GaMgPd₄Zn₂ (P4/mmm, #123) was studied in BLYP, where its electronic density of states near the Fermi level (within about 0.2 eV) equals 0.358 states/eV per atom.